Computed values

Within r2SCAN meta-GGA, trigonal PtNi<sub>2</sub> (space group P-3m1) is found to have a DOS within ~0.2 eV of E<sub>F</sub> of 1.262 states/eV per atom, an average Fermi velocity of 3.297 10⁵ m/s, a spin polarisation near the Fermi level of -75.66 % and a maximum local spin moment of 0.848 μB.

orthorhombic SrPd<sub>3</sub>B (space group Imma) was studied in r2SCAN meta-GGA, where its incompressibility equals 94 GPa.

triclinic C<sub>14</sub>H<sub>8</sub>Fe<sub>2</sub>N<sub>6</sub>O<sub>4</sub>S<sub>4</sub> (space group P-1) (at 8 gigapascals) was studied in rVV10 (remark: doubtful), where its conduction-band effective mass equals 4.43 mₑ.

orthorhombic Mg<sub>2</sub>Cd<sub>2</sub>S<sub>3</sub>Se (space group Pmm2) was studied in HSE06 hybrid DFT, where its calculated minimum direct energy gap equals 2.918 eV and its optical transition energy (median) equals 7.371 eV.

monoclinic C<sub>2</sub>F<sub>6</sub>Se (space group P2<sub>1</sub>/m) (at 1.5 gigapascals) was studied in mBEEF, where its calculated energy gap equals 3.40 eV.

Within MACE-MPA-0 (machine-learned potential), Cs3MoO3H3 (space group R3) (-1% uniaxial strain along [1-100]) is found to have a strain-induced change in total energy of 0.236 meV/atom and a σ<sub>uniaxial</sub> (tensile > 0) of -0.351 GPa.

GeSe2 (space group Pa-3) was studied in rev-vdW-DF2, where its cell volume per atom equals 25.2 Å³ per atom.

tetragonal Sr<sub>2</sub>FeAsO<sub>6</sub> (space group I4/m) (antiferromagnetic order between adjacent (001) planes) was studied in DFT (PBEsol), where its maximum local spin moment equals 3.797 μB, its optical transition energy (median) equals 3.421 eV and its total energy with respect to the ferromagnetically initialised solution equals -144.8 meV per Fe atom.

Within rVV10, C6H22F4N2Sn (space group P-1) is found to have a cell volume per atom of 8.4 Å³ per atom.

Within r2SCAN meta-GGA, monoclinic Na<sub>2</sub>VS<sub>2</sub>F (space group C2/m) (+1.12% shear, axes [010] and [100]) is found to have a magnetization M of 0.00 Bohr magnetons per atom.

Within HSE06 hybrid DFT, tetragonal MgSn<sub>3</sub>O<sub>4</sub> (space group P4mm) is found to have a calculated minimum direct energy gap of 2.388 eV.

orthorhombic BaCaTi<sub>2</sub>O<sub>6</sub> (space group Amm2) (biaxially strained by -3% in the (010) plane) was studied in r2SCAN meta-GGA, where its longest Ca–neighbour distance in the first coordination sphere equals 2.847 angstrom and its strain perpendicular to the (010) plane equals 1.692 %.